4H-SiC (space group P63mc), Al on C's site, 4H polytype, charge -1, on the C site with 4 Si at 1.89 Å, atom: C with 4 Si at 1.84 to 1.89 Å, 3.2 Å from the defect
functional: r2SCAN ΔSCF
remark: such values missed their lab check; metastable, as the same atoms form a lower defect
core-level C 1s binding-energy shift (relative to the same site in the perfect crystal): -0.50 eV
core-level C 1s binding-energy shift (relative to the mean over C's sites in the perfect crystal): -0.47 eV
initial-state part of the C 1s shift (relative to the same site in the perfect crystal): -0.44 eV
final-state (screening) part of the C 1s shift (relative to the same site in the perfect crystal): -0.06 eV